{"formula": "interstitial B at the Σ7 (321)[-111] symmetric tilt grain boundary in bcc W", "case": "one B atom per 0.38 nm² of boundary, pulled along its normal at 0 K with the lateral lattice held, 60-site bicrystal 5.5 Å across at its narrowest with boundaries 13 Å apart, strain counted from the clean bicrystal's length, tension positive", "xc": "RPBE", "normal stress at 0% strain [GPa]": -3.7, "normal stress at 3% strain [GPa]": 8.2, "normal stress at 6% strain [GPa]": 17.8, "normal stress at 9% strain [GPa]": 25.4, "normal stress at 12% strain [GPa]": 31.1, "normal stress at 15% strain [GPa]": 33.8}
{"formula": "perfect crystal of bcc Mo", "case": "pulled normal to (111) at 0 K with the lateral lattice held and no shear, in its smallest cell, which allows no slip, tension positive", "xc": "RPBE", "normal stress at 32.25% strain [GPa]": 40.2, "normal stress at 33% strain [GPa]": 40.2, "normal stress at 36% strain [GPa]": 39.9, "normal stress at 39% strain [GPa]": 39.8}
{"formula": "Σ = 5 (210) symmetric tilt boundary about [001] in fcc copper decorated with substitutional lead", "case": "one Pb atom per 0.14 nm² of boundary, pulled along its normal at 0 K with the lateral lattice held, 30-site bicrystal 3.6 Å across at its narrowest with boundaries 12 Å apart, strain counted from the clean bicrystal's length, tension positive", "xc": "r2SCAN", "normal stress at 0% strain [GPa]": -14.0, "normal stress at 3% strain [GPa]": -7.1, "normal stress at 6% strain [GPa]": -1.4, "normal stress at 9% strain [GPa]": 3.2, "normal stress at 12% strain [GPa]": 6.1, "normal stress at 15% strain [GPa]": 7.7}
{"formula": "Σ = 5 (210) symmetric tilt boundary about [001] in fcc aluminum decorated with substitutional gallium", "case": "one Ga atom per 0.18 nm² of boundary, pulled along its normal at 0 K with the lateral lattice held, 32-site bicrystal 4.0 Å across at its narrowest with boundaries 15 Å apart, strain counted from the clean bicrystal's length, tension positive", "xc": "PBEsol", "remark": "not fully relaxed", "normal stress at 15.75% strain [GPa]": 6.1, "normal stress at 18% strain [GPa]": 6.0}
{"formula": "perfect crystal of CsCl-type NiAl", "case": "pulled normal to (111) at 0 K with the lateral lattice held and no shear, in its smallest cell, which allows no slip, tension positive", "xc": "RPBE", "normal stress at 18% strain [GPa]": 22.8, "normal stress at 21% strain [GPa]": 23.4, "normal stress at 24% strain [GPa]": 23.6, "normal stress at 24.75% strain [GPa]": 23.6, "normal stress at 25.5% strain [GPa]": 23.6, "normal stress at 27% strain [GPa]": 23.5}
{"formula": "Σ11 (113)[1-10] symmetric tilt grain boundary in fcc Ir", "case": "pulled along its normal at 0 K with the lateral lattice held, 22-site bicrystal 2.7 Å across at its narrowest with boundaries 13 Å apart, 450 eV cutoff, strain counted from the clean bicrystal's length, tension positive", "xc": "PBEsol", "remark": "not fully relaxed", "normal stress at 9.75% strain [GPa]": 27.7, "normal stress at 10.5% strain [GPa]": 27.4, "normal stress at 12% strain [GPa]": 21.6}
{"formula": "perfect crystal of fcc Rh", "case": "pulled normal to (111) at 0 K with the lateral lattice held and no shear, in its smallest cell, which allows no slip, tension positive", "xc": "RPBE", "normal stress at 0% strain [GPa]": 0.1, "normal stress at 3% strain [GPa]": 12.4, "normal stress at 6% strain [GPa]": 21.3, "normal stress at 9% strain [GPa]": 27.5, "normal stress at 12% strain [GPa]": 31.5, "normal stress at 15% strain [GPa]": 33.8}
{"formula": "Tl substituting for Au at the Σ7 (321)[-111] symmetric tilt grain boundary in fcc Au", "case": "one Tl atom per 0.32 nm² of boundary, pulled along its normal at 0 K with the lateral lattice held, 44-site bicrystal 5.1 Å across at its narrowest with boundaries 12 Å apart, strain counted from the clean bicrystal's length, tension positive", "xc": "RPBE", "remark": "a rearranged structure's, as it has already given way in part", "normal stress at 6% strain [GPa]": 1.1, "normal stress at 9% strain [GPa]": 2.8, "normal stress at 12% strain [GPa]": 4.1}
{"formula": "Σ3 (111)[1-10] symmetric tilt grain boundary in CsCl-type IrAl", "case": "pulled along its normal at 0 K with the lateral lattice held, 32-site bicrystal 4.2 Å across at its narrowest with boundaries 14 Å apart, 450 eV cutoff, strain counted from the clean bicrystal's length, tension positive", "xc": "PBEsol", "normal stress at 16.5% strain [GPa]": 29.8}